{"compound": "Ruddlesden-Popper form of Ca₅Ti₄O₁₃", "system": "stress-free, space group Cmc21, the ideal Ruddlesden-Popper cell's axes a ≤ b", "method": "DFT-PBEsol", "remark": "not checked against measurements; the cell is polar, so this may be a frozen ferroelectric's response", "ionic polarization from formal charges [μC/cm²]": 7.1}
{"compound": "rutile cell of 8 TiO₂ formula units with 2 Ti replaced with Ga and 1 O atom removed", "system": "lowest arrangement found, (101) film clamped to the lattice of RuO2, space group P1, the ideal rutile cell's axes", "method": "DFT (LDA)", "remark": "not checked against measurements; for one orientation of the dopants; the film keeps a shear from its dopants' order; undoped rutile TiO2 comes out much too soft; includes local shifts around the defects", "ionic polarization from formal charges [μC/cm²]": 10.9}
{"compound": "perovskite SrZrO3 with 1 La for Sr and 1 Li for Sr in 8 formula units", "system": "lowest arrangement found, stress-free, space group Pm, pseudocubic axes a ≤ b ≤ c", "method": "r²SCAN+rVV10", "remark": "not checked against measurements; the cell is polar, so this may be a frozen ferroelectric's response; includes local shifts around the defects", "ionic polarization from formal charges [μC/cm²]": 12.3}
{"compound": "V-doped rutile TiO₂ (4 V on Ti sites and 1 Ti vacancy per 12 formula units)", "system": "lowest arrangement found, stress-free, space group P1, the ideal rutile cell's axes a ≤ b", "method": "DFT (LDA)", "remark": "not checked against measurements; the cell is polar, so this may be a frozen ferroelectric's response; undoped rutile TiO2 comes out much too soft; includes local shifts around the defects", "ionic polarization from formal charges [μC/cm²]": 21.3}
{"compound": "a (111) superlattice of perovskite BaTiO3 and CaTiO3", "system": "2 and 2 cation planes in turn, stress-free, space group R3, pseudocubic axes a ≤ b ≤ c", "method": "DFT (LDA)", "remark": "not checked against measurements; the cell is polar, so this may be a frozen ferroelectric's response", "ionic polarization from formal charges [μC/cm²]": 23.6}
{"compound": "rutile TiO2 with 1 Ga for Ti and 1 P for Ti in 16 formula units", "system": "lowest arrangement found, stress-free, space group P1, the ideal rutile cell's axes a ≤ b", "method": "r²SCAN+rVV10", "remark": "not checked against measurements; the rutile cell can't hold a distortion that may lower it; the cell is polar, so this may be a frozen ferroelectric's response; undoped rutile TiO2 comes out much too soft; includes local shifts around the defects", "ionic polarization from formal charges [μC/cm²]": 14.6}
{"compound": "perovskite BaTiO₃:La,Li (1 La_Ba + 1 Li_Ba per 8 f.u.)", "system": "lowest arrangement found, stress-free, space group P4mm, pseudocubic axes a ≤ b ≤ c", "method": "DFT-PBEsol", "remark": "not checked against measurements; the cell is polar, so this may be a frozen ferroelectric's response; includes local shifts around the defects", "ionic polarization from formal charges [μC/cm²]": 28.4}
{"compound": "rutile cell of 8 TiO₂ formula units with 2 Ti replaced with Y and 1 O atom removed", "system": "lowest arrangement found, (101) film clamped to the lattice of MoO2, space group P1, the ideal rutile cell's axes", "method": "r²SCAN+rVV10", "remark": "not checked against measurements; the film keeps a shear from its dopants' order; undoped rutile TiO2 comes out much too soft; includes local shifts around the defects", "ionic polarization from formal charges [μC/cm²]": 10.4}
{"compound": "rutile-structured TiO₂ with Ti-site co-substitution of 2 In and 1 W per 16-f.u. supercell", "system": "lowest arrangement found, stress-free, space group P1, the ideal rutile cell's axes a ≤ b", "method": "DFT-PBEsol", "remark": "not checked against measurements; the rutile cell can't hold a distortion that may lower it; the cell is polar, so this may be a frozen ferroelectric's response; undoped rutile TiO2 comes out much too soft; includes local shifts around the defects", "ionic polarization from formal charges [μC/cm²]": 10.1}
{"compound": "perovskite BaZrO₃:Bi,Li (1 Bi_Ba + 1 Li_Ba per 8 f.u.)", "system": "lowest arrangement found, stress-free, space group P4mm, pseudocubic axes a ≤ b ≤ c", "method": "DFT-PBEsol", "remark": "not checked against measurements; the cell is polar, so this may be a frozen ferroelectric's response; includes local shifts around the defects", "ionic polarization from formal charges [μC/cm²]": 22.8}
{"compound": "rutile-structured TiO₂ with Ti-site co-substitution of 3 Ta and 1 Li per 16-f.u. supercell", "system": "lowest arrangement found, stress-free, space group Cm, the ideal rutile cell's axes a ≤ b", "method": "DFT-PBEsol", "remark": "not checked against measurements; the rutile cell can't hold a distortion that may lower it; functionals disagree on how polar it is; the cell is polar, so this may be a frozen ferroelectric's response; undoped rutile TiO2 comes out much too soft; includes local shifts around the defects", "ionic polarization from formal charges [μC/cm²]": 6.8}
{"compound": "rutile cell of 8 TiO₂ formula units with 2 Ti replaced with La and 1 O atom removed", "system": "lowest arrangement found, (110) film clamped to the lattice of SnO2, space group P1, the ideal rutile cell's axes a ≤ b", "method": "DFT-PBEsol", "remark": "not checked against measurements; the rutile cell is probably only metastable; the rutile cell is partly reconstructed; functionals disagree on how polar it is; for one orientation of the dopants; the film keeps a shear from its dopants' order; undoped rutile TiO2 comes out much too soft; includes local shifts around the defects", "ionic polarization from formal charges [μC/cm²]": 3.6}
{"compound": "perovskite SrHfO₃ supercell of 8 formula units with 1 Hf replaced by W and 1 Sr removed", "system": "lowest arrangement found, stress-free, space group P1, pseudocubic axes a ≤ b ≤ c", "method": "DFT-PBEsol", "remark": "not checked against measurements; the cell is polar, so this may be a frozen ferroelectric's response; includes local shifts around the defects", "ionic polarization from formal charges [μC/cm²]": 5.9}
{"compound": "perovskite BaTiO₃:Sc,Nb (1 Sc_Ti + 1 Nb_Ti per 8 f.u.)", "system": "lowest arrangement found, stress-free, space group Cm, pseudocubic axes a ≤ b ≤ c", "method": "DFT-PBEsol", "remark": "not checked against measurements; the cell is polar, so this may be a frozen ferroelectric's response; includes local shifts around the defects", "ionic polarization from formal charges [μC/cm²]": 19.2}
{"compound": "rutile cell of 16 TiO₂ formula units with substitution of 1 In for Ti and 1 F for O", "system": "lowest arrangement found, stress-free, space group Cm, the ideal rutile cell's axes a ≤ b", "method": "DFT (LDA)", "remark": "not checked against measurements; functionals disagree on how polar it is; the cell is polar, so this may be a frozen ferroelectric's response; undoped rutile TiO2 comes out much too soft; includes local shifts around the defects", "ionic polarization from formal charges [μC/cm²]": 4.6}
{"compound": "gadolinium- and fluorine-doped TiO₂ anatase (1 Gd in place of titanium and 1 F in place of oxygen in 16 formula units)", "system": "lowest arrangement found, stress-free, space group Pm, the ideal anatase cell's axes a ≤ b", "method": "r²SCAN+rVV10", "remark": "not checked against measurements; functionals give different space groups; the cell is polar, so this may be a frozen ferroelectric's response; includes local shifts around the defects", "ionic polarization from formal charges [μC/cm²]": 2.2}